Calculated properties

formula  case  theory  remark  electrostatic potential difference at s = 4.38 Å (top vacuum minus bottom vacuum) [V]
monolayer GaInS2Se in the α-In2Se3 structure (bottom to top: S-Ga-Se-In-S)  reaction coordinate s = path length over all atoms, coherent switching at fixed lattice starting with the fourfold metal below and sixfold above, polar form: fourfold metal below  r²SCAN+rVV10  not checked against measurements  1.26